Computed values

formula & space group & case & theory & remark & result \\
\hline
Bi2SrO6 & P-31m, No. 162 & conduction electrons & r²SCAN + spin-orbit coupling & - & S at carrier concentration 1e+18 cm⁻³ and T = 300 K -384 μV/K; S at carrier concentration 1e+19 cm⁻³ and T = 300 K -195 μV/K; S at carrier concentration 1e+20 cm⁻³ and T = 300 K -61 μV/K \\
NdKTe2 & R-3m, No. 166 & absolute temperature 300 K & r²SCAN+rVV10 & - & frequency ω at which the normalized cumulative κL of 100 nm grains reaches 50% 54 cm-1; frequency ω at which the normalized cumulative κL of 100 nm grains reaches 90% 108 cm-1 \\
ScAuSrTe3 & P21/m, No. 11 & conduction electrons & r²SCAN + spin-orbit coupling & The undoped crystal's own electrons and holes change the coefficient by 10 μV/K or more up to 10¹⁸ per cm³ at 300 K, up to 10¹⁹ at 600 K and up to 10¹⁹ at 900 K, and the second set's often at heavier doping and lower temperature too. Those values, of which some even have their sign reversed, hang on the gap, and on giving electrons and holes the same relaxation time. r2SCAN usually makes a gap too narrow. HSE06 gives these bands a gap of 0.57 eV & S at carrier concentration 1e+18 cm⁻³ and T = 300 K -401 μV/K; S at carrier concentration 1e+19 cm⁻³ and T = 300 K -226 μV/K; S at carrier concentration 1e+20 cm⁻³ and T = 300 K -78 μV/K; S at carrier concentration 1e+21 cm⁻³ and T = 300 K -19 μV/K \\
lacunar spinel Ti4GaS8 & - & - & r2SCAN & - & pressure coefficient of the highest-frequency mode 5.2 cm-1/GPa; mode gamma of the highest-energy phonon 0.94; minimum mode Grüneisen parameter for frequencies at or above 50 cm-1 0.6; bulk modulus B 70 GPa \\